Simulation summary

We ran DFT-r2SCAN on tetragonal Sn4CoMn [No. 87] and found that its elastic constant C16 is 5.5 GPa.
When HfSnS4 [P2/m] is calculated with DFT-HSE06, the calculated electronic band gap is 0.84 eV.